K₅OBr₂Cl (space group Immm, orthorhombic) by r²SCAN + spin-orbit coupling -> r2SCAN band gap with spin-orbit coupling 1.67 eV
C₄H₆N₂O₄ (space group P-1, triclinic) by r²SCAN + spin-orbit coupling -> r2SCAN band gap with spin-orbit coupling 3.45 eV
BaCu₂H₄ (space group Cc, monoclinic) by r²SCAN + spin-orbit coupling -> r2SCAN band gap with spin-orbit coupling 1.46 eV
Ba₃Rh₂WO₉ (space group P6₃/mmc, hexagonal) by r²SCAN + spin-orbit coupling -> r2SCAN band gap with spin-orbit coupling 1.78 eV